| compound | space group | method | E_f [eV per atom] |
|---|---|---|---|
| Li4SrN2 | I41/amd | PBEsol+D3 | -0.73 |